PET-MAD-S 1.6 (machine-learned potential) run on ScZn3 (P63/mmc), (0001) surface, 4.4 Å film finished: surface energy = 1.30 J/m²
r²SCAN run on TiCo2Hg(110) slab (Fm-3m), film 6.4 angstroms in thickness finished: surface energy = 1.83 J/m²
PBEsol run on TiO2(001) slab (Pnma), film 18.0 angstroms in thickness finished: surface energy = 0.79 J/m² [lab value: TiO2 (rutile, P42/mnm): mean surface energy 2.2 J/m² (calorimetry)]
PBEsol run on InBiGaAlSb4(100) slab (I-4), film 9.6 angstroms in thickness (remark: doubtful: the cell's symmetry or starting geometry may have kept it from a lower structure) finished: surface energy = 0.43 J/m²